First-principles data

| Crystal | System | Theory | Remark | Desorption energy of the etch product [eV] |
|---|---|---|---|---|
| clean (0001)-oriented α-Al2O3 slab | reaction AlCl3(TMEDA)* + 3 H* (on O) → Al vacancy holding 3 H + AlCl3(TMEDA)(g) (TMEDA = tetramethylethylenediamine) at a top Al atom (originally bonded to 3 O), 1.37 nm^2 surface supercell | ωB97M-V//r2SCAN+rVV10 | not checked against measurements; a state may be metastable | 2.43 |
| amorphous HfO2 with 6.7 F/nm² | reaction Hf(C2H5)3* + F* → Hf vacancy + HfF(C2H5)3(g) at a top Hf atom (originally bonded to 5 F and 1 O), 1.19 nm^2 surface supercell | ωB97M-V//r2SCAN+rVV10 | not checked against measurements; one patch of a glass that a learned potential made; the surface is metastable, as it has a lower form | 4.10 |
| CuCl2(001) | reaction CuH* + Cl* → Cu vacancy + CuHCl(g) at a top Cu atom (originally bonded to 4 Cl), 1.67 nm² cell | rev-vdW-DF2//r2SCAN+rVV10 | not checked against measurements; a lower magnetic state may exist; a state may be metastable; its electronic state is in doubt | 3.48 |
| MgCl2(10-14) slab | reaction MgBr2* → Mg vacancy + MgBr2(g) at a top Mg atom (originally bonded to 5 Cl), 1.56 nm^2 surface supercell | r2SCAN+rVV10 | not checked against measurements | 3.22 |
| ZnF2(110) with one added ZnF2 unit | reaction Zn(acac)* + F* → ZnF(acac)(g) at the added Zn atom (originally bonded to 5 F), 1.65 nm^2 surface supercell | ωB97M-V//r2SCAN+rVV10 | not checked against measurements | 2.80 |
| YF3(010) slab | reaction Y(NH3)* + 3 F* → Y vacancy + YF3(NH3)(g) at a top Y atom (originally bonded to 8 F), 1.66 nm^2 surface supercell | ωB97M-V//r2SCAN+rVV10 | not checked against measurements | 6.42 |
| SnF4(001) slab | reaction Sn* + 4 F* → Sn vacancy + SnF4(g) at a top Sn atom (originally bonded to 6 F), 1.65 nm^2 surface supercell | r2SCAN+rVV10 | not checked against measurements | 4.56 |
| HfF4(100) slab | reaction Hf(HCOO)4* → Hf vacancy + Hf(HCOO)4(g) at a top Hf atom (originally bonded to 6 F), 1.52 nm^2 surface supercell | ωB97M-V//r2SCAN+rVV10 | not checked against measurements; a state may be metastable | 5.07 |
| fluorinated wurtzite ZnO(10-10), with 11.9 F per nm² | reaction Zn(CF3COO)* + F* → Zn vacancy + ZnF(CF3COO)(g) at a top Zn atom (originally bonded to 4 F and 1 O), 1.34 nm² cell | rev-vdW-DF2//r2SCAN+rVV10 | not checked against measurements; the surface is metastable, as it has a lower form | 2.28 |
| α-AlF3(01-12) with one extra AlF3 formula unit | reaction AlCl3* → AlCl3(g) at the added Al atom (originally bonded to 5 F), 1.92 nm^2 surface supercell | ωB97M-V//r2SCAN+rVV10 | not checked against measurements; a state may be metastable | 2.79 |
| fluorinated monoclinic ZrO2(-111), with 18.0 F per nm² | reaction ZrBr2* + 2 F* → Zr vacancy + ZrF2Br2(g) at a top Zr atom (originally bonded to already come out onto the surface, 6.4 Å from its site, and has 6 F), in a rebuilt form of the surface, 1.33 nm² cell | RPBE//r2SCAN+rVV10 | not checked against measurements; the surface has many rebuilt forms, and lower ones may exist; the surface is metastable, as it has a lower form | 0.64 |
| amorphous AlOF | reaction Al(hfac)* + 2 F* → Al vacancy + AlF2(hfac)(g) at a top Al atom (originally bonded to 4 F and 2 O), in a rebuilt form of the surface, 1.39 nm² cell | rev-vdW-DF2//r2SCAN+rVV10 | not checked against measurements; a state may be metastable; one site of one small amorphous model | 4.09 |
| ScF3(100) at its fivefold site | reaction Sc(CH3)2* + F* → Sc vacancy + ScF(CH3)2(g) at a top Sc atom (originally bonded to 5 F), 1.62 nm² cell | rev-vdW-DF2//r2SCAN+rVV10 | not checked against measurements; the vacancy's form may be peculiar to r2SCAN+rVV10 | 4.14 |
| NiCl2(10-14) slab | reaction Ni(CH3)* + Cl* → Ni vacancy + NiCl(CH3)(g) at a top Ni atom (originally bonded to 5 Cl), 1.44 nm^2 surface supercell | RPBE//r2SCAN+rVV10 | not checked against measurements; another spin state is close in energy; its electronic state is in doubt | 0.82 |
| LaF3(0001) | reaction La(Me2amd)2* + F* → La vacancy + LaF(Me2amd)2(g) (Me2amd = N,N'-dimethylacetamidinate) at a top La atom (originally bonded to 9 F), 1.33 nm² cell | RPBE//r2SCAN+rVV10 | not checked against measurements; a state may be metastable | 0.86 |
| HfF4(100) with one added HfF4 unit | reaction Hf(NH3)* + 4 F* → HfF4(NH3)(g) at the added Hf atom (originally bonded to 6 F), 1.52 nm^2 surface supercell | rev-vdW-DF2//r2SCAN+rVV10 | not checked against measurements | 1.87 |
| AgCl(100) slab | reaction Ag* + Cl* → Ag vacancy + AgCl(g) at a top Ag atom (originally bonded to 4 Cl), 1.81 nm^2 surface supercell | HSE06-D3(BJ)//r2SCAN+rVV10 | not checked against measurements; the whole slab distorted, so it may not be the real surface | 2.92 |
| CoCl2(10-14) slab | reaction Co(Me2amd)2* → Co vacancy + Co(Me2amd)2(g) (Me2amd = N,N'-dimethylacetamidinate) at a top Co atom (originally bonded to 5 Cl), 1.49 nm^2 surface supercell | rev-vdW-DF2//r2SCAN+rVV10 | not checked against measurements; another spin state is close in energy; its electronic state is in doubt | 1.73 |
| fivefold site on the (01-12) surface of GaF3 | reaction GaI2* + F* → Ga vacancy + GaFI2(g) at a top Ga atom (originally bonded to 5 F), 2.01 nm^2 surface supercell | r2SCAN+rVV10 | not checked against measurements; a state may be metastable | 3.79 |
| adsorbate-free NiO(100) | reaction Ni(acnac)2* + 2 H* (on O) → Ni vacancy holding 2 H + Ni(acnac)2(g) (acnac = 4-iminopent-2-en-2-olate) at a top Ni atom (originally bonded to 5 O), 1.38 nm^2 surface supercell | rev-vdW-DF2//r2SCAN+rVV10 | not checked against measurements; its electronic state is in doubt | 1.54 |
| CaF2(111) slab | reaction Ca(acac)* + F* → Ca vacancy + CaF(acac)(g) at a top Ca atom (originally bonded to 7 F), 1.52 nm^2 surface supercell | r2SCAN+rVV10 | not checked against measurements | 5.45 |
| CuCl(110) slab | reaction Cu(NH2)* → Cu vacancy + Cu(NH2)(g) at a top Cu atom (originally bonded to 3 Cl), 1.60 nm^2 surface supercell | r2SCAN+rVV10 | not checked against measurements; the whole slab distorted, so it may not be the real surface | 3.73 |
| adsorbate-free β-Ga2O3(010) | reaction GaCl3(TMEDA)* + 3 H* (on O) → Ga vacancy holding 3 H + GaCl3(TMEDA)(g) (TMEDA = tetramethylethylenediamine) at a top Ga atom (originally bonded to 3 O), 1.37 nm^2 surface supercell | rev-vdW-DF2//r2SCAN+rVV10 | not checked against measurements; a state may be metastable; the surface is metastable, as it has a lower form | 2.49 |
| (100) surface of β-ZrF4 with one ZrF4 unit added | reaction Zr(NH3)* + 4 F* → ZrF4(NH3)(g) at the added Zr atom (originally bonded to 6 F), 1.54 nm^2 surface supercell | r2SCAN+rVV10 | not checked against measurements | 2.60 |
| δ-ZnCl2(100) | reaction Zn(acac)* + Cl* → Zn vacancy + ZnCl(acac)(g) at a top Zn atom (originally bonded to 4 Cl), 1.82 nm² cell | RPBE//r2SCAN+rVV10 | not checked against measurements | 0.45 |
| amorphous form of HfOF2 | reaction Hf(hfac)3* + F* → Hf vacancy + HfF(hfac)3(g) at a top Hf atom (originally bonded to 6 F), 1.39 nm^2 surface supercell | HSE06-D3(BJ)//r2SCAN+rVV10 | not checked against measurements; a state may be metastable; crowded by its periodic images; one site of one small amorphous model | 2.17 |
| fluorinated rutile SnO2(110) (9.3 F/nm²) | reaction Sn(hfac)4* → Sn vacancy + Sn(hfac)4(g) at a top Sn atom (originally bonded to 5 O and 1 F), 1.29 nm^2 surface supercell | r2SCAN+rVV10 | not checked against measurements; a state may be metastable; crowded by its periodic images; sensitive to the slab's thickness; the last uptake includes an O atom's return to its site | 1.99 |